DFT results

With DFT (r2SCAN), we obtain for PrZn5 (P6/mmm, #191) an electron-phonon interaction constant λ_el-ph of 0.55, a Σλ_ν/λ for the three lowest phonon branches (ν = 1–3) of 46 %, a superconducting T_c without 4f moments of 1.2 K, a SC transition temperature including gap anisotropy in the absence of 4f moments of 1.4 K, a T_c (McMillan, no 4f moments) of 1.3 K and a T_c (Allen-Dynes, no 4f moments) of 1.4 K.
With DFT (r2SCAN), we obtain for ZrTa2Al4 (I4/mmm, #139) an electron-phonon interaction constant λ_el-ph of 0.17, a Σλ_ν/λ for the three lowest phonon branches (ν = 1–3) of 29 %, a SC transition temperature (Tc) of 0.00 K, a T_c^aniso of 0.00 K, a γ (with electron-phonon mass enhancement) of 3.9 mJ/(K² mol of formula units) and a N_↑(E_F) + N_↓(E_F) of 0.20 per eV per atom.
With DFT (r2SCAN), we obtain for TiZnGaAl (Pmmm) an electron-phonon interaction constant λ_el-ph of 0.16, a Σλ_ν/λ for the three lowest phonon branches (ν = 1–3) of 18 %, a SC transition temperature (Tc) of 0.00 K, a T_c^aniso of 0.00 K, a γ (with electron-phonon mass enhancement) of 3.1 mJ/(K² mol of formula units) and a N_↑(E_F) + N_↓(E_F) of 0.28 per eV per atom.
Calculations on rocksalt ScAs with DFT (r2SCAN) yield an electron-phonon interaction constant λ_el-ph of 0.10, a Σλ_ν/λ for the three lowest phonon branches (ν = 1–3) of 25 %, a SC transition temperature (Tc) of 0.00 K, a T_c^aniso of 0.00 K, a γ (with electron-phonon mass enhancement) of 0.55 mJ/(K² mol of formula units) and a N_↑(E_F) + N_↓(E_F) of 0.11 per eV per atom.